Computed values

## (101̄0)-oriented wurtzite carborundum surface, 13.3 Å film with H-terminated surfaces
r2SCAN+D4 results
remark: doubtful: it includes the strain energy of another functional's geometry
surface energy relative to the bulk and H2 molecules: 0.160 J/m²

## (110)-oriented diamond-cubic germanium surface, 6.0 Å film with H-terminated surfaces
MACE-MPA-0 (machine-learned potential) results
surface energy relative to the bulk and H2 molecules: 0.368 J/m²

## (101̄0)-oriented wurtzite SiGe surface (P6₃mc), 6.8 Å film with H-terminated surfaces
PET-OMat-S (machine-learned potential) results
surface energy relative to the bulk and H2 molecules: 0.141 J/m²

## (111)-oriented diamond cubic elemental silicon surface (Fd3̄m), 15.7 Å film with H-terminated surfaces
GGA-PBEsol results
surface energy relative to the bulk and H2 molecules: 0.152 J/m²